compound & case & theory & remark & result \\
\hline
(Mg, Ti)-codoped w-AlN with Mg on 16.7% and Ti on 16.7% of cation sites & (0001) film, -3% epitaxial strain, one Al$_{32}$Mg$_{8}$Ti$_{8}$N$_{48}$ SQS supercell & r²SCAN+rVV10 & - & effective coordination number of Al 3.9; mean bond length around Al 1.870 angstrom; effective coordination number of Mg 3.9; mean bond length around Mg 2.016 angstrom; effective coordination number of Ti 3.9; mean bond length around Ti 1.899 angstrom \\
antipolar orthorhombic (Pbca) HfO2 with Al on 6.25% of the cation sites and compensating vacancies on 1.56% of the O sites & clamped to the polar phase's (001) plane at -2% biaxial strain, in its own lowest orientation, one quasi-random Hf30Al2O63 cell & r²SCAN+rVV10 & - & effective coordination number of Al 5.6; mean bond length around Al 1.962 angstrom; effective coordination number of Hf 6.7; mean bond length around Hf 2.127 angstrom; effective coordination number of O 3.4; mean bond length around O 2.114 angstrom \\
monoclinic (P21/c) HfO$_{2}$ with Al on 6.25% and Si on 3.12% of cation sites and compensating vacancies on 1.56% of O sites & fully relaxed, single Hf$_{29}$Al$_{2}$SiO$_{63}$ SQS & r²SCAN+rVV10 & - & effective coordination number of Al 5.3; mean bond length around Al 1.930 angstrom; effective coordination number of Hf 6.4; mean bond length around Hf 2.110 angstrom; effective coordination number of Si 4.0; mean bond length around Si 1.673 angstrom \\
wurtzite AlN with Be on 2.08% of the cation sites and O on 2.08% of the anion sites & stress-free, one quasi-random Al47BeN47O cell & r²SCAN+rVV10 & - & effective coordination number of Al 4.0; mean bond length around Al 1.887 angstrom; effective coordination number of Be 3.0; mean bond length around Be 1.718 angstrom; effective coordination number of N 4.0; mean bond length around N 1.883 angstrom \\
antipolar orthorhombic Pbca ZrO$_{2}$ with cation fractions of 12.5% aluminum and 12.5% niobium & fully relaxed, single Zr$_{24}$Al$_{4}$Nb$_{4}$O$_{64}$ SQS & r²SCAN+rVV10 & - & effective coordination number of Al 5.1; mean bond length around Al 1.941 angstrom; effective coordination number of Zr 6.8; mean bond length around Zr 2.140 angstrom; effective coordination number of Nb 6.5; mean bond length around Nb 2.043 angstrom \\
(Ga, Gd)-codoped w-AlN with Ga on 16.7% and Gd on 16.7% of cation sites & fully relaxed, single Al$_{32}$Ga$_{8}$Gd$_{8}$N$_{48}$ SQS & r²SCAN+rVV10 & - & effective coordination number of Al 4.0; mean bond length around Al 1.909 angstrom; effective coordination number of Ga 4.0; mean bond length around Ga 1.965 angstrom; effective coordination number of Gd 4.0; mean bond length around Gd 2.236 angstrom \\
tetragonal (P42/nmc) HfO2 with Al on 12.5% of the cation sites, Ge on 6.25% of the cation sites and compensating vacancies on 3.12% of the O sites & stress-free, one quasi-random Hf26Al4Ge2O62 cell & r²SCAN+rVV10 & the tetragonal cell is distorted, and is tetragonal only on average & effective coordination number of Al 4.4; mean bond length around Al 1.827 angstrom; effective coordination number of Hf 6.5; mean bond length around Hf 2.125 angstrom; effective coordination number of Ge 4.5; mean bond length around Ge 1.821 angstrom \\
AlN, layered hexagonal, buckling suppressed by constraint, cation-site dopants Ca (8.33%) and Si (8.33%) & wz (0001) in-plane lattice, ε$_{∥}$ = -2%, 1 SQS, Al$_{40}$Ca$_{4}$Si$_{4}$N$_{48}$ & r²SCAN+rVV10 & - & effective coordination number of Al 3.2; mean bond length around Al 1.783 angstrom; effective coordination number of Ca 4.1; mean bond length around Ca 2.099 angstrom; effective coordination number of Si 3.3; mean bond length around Si 1.698 angstrom \\